Compound  Case  Theory  Remark  Initial-state contribution to the In 1s binding energy shift from the average over In atoms in the defect-free film [eV]  Defect-induced initial-state shift in the In 1s binding energy of the same atom [eV]
amorphous In2O3  In atom (bonded to 6 O; 3.81 Å from the defect) at an O vacancy holding one H (charge +1; as H on metal; the missing O was bonded to 3 In; nearest metals In at 2.2 Å, In at 2.2 Å, In at 2.3 Å, In at 3.8 Å and In at 3.8 Å)  DFT-r2SCAN  not checked against measurements; a learned potential made the glass; without the cell's charged background, about 0.2 eV higher per unit of positive charge; with the core hole its sign may differ  0.10  0.13